| Compound | Space group | Theory | Volume per atom [Å^3/atom] |
|---|---|---|---|
| monoclinic intermetallic La2Ni2Ga | C2/c, no. 15 | DFT-PBEsol | 20 |
| tetragonal intermetallic V4Mo5 | I4/mmm, no. 139 | r2SCAN+SOC | 14 |
| CaZn2TeO6 | R3 | DFT-r2SCAN | 12 |
| orthorhombic Sc4CSe3 | Cmmm, no. 65 | DFT-PBEsol | 18 |